Simulation summary

| Formula | Space group | Case | Theory | Result |
|---|---|---|---|---|
| AlInGaAs3 | Cc | - | r2SCAN | cell volume per atom 24.5 Å3/atom |
| As3 B2 Ga1(110) | Cmc2$_{1}$, #36 | slab thickness = 5.4 Å | PBEsol | electron affinity 4.57 eV |
| heideite (FeTi$_{2}$S$_{4}$) | - | (001) surface plane, slab thickness = 10.5 Å | PBEsol | N(E) within ~0.2 eV of E$_{F}$ 0.789 states/eV per atom; spin polarization ratio near the Fermi energy -57.02 %; largest local magnetic moment (spin contribution) 2.593 μ_B |
| chalcopyrite AgInS$_{2}$(110) | I$\bar{4}$2d, #122 | slab thickness = 4.2 Å | HSE06@PBE | electron affinity 3.80 eV |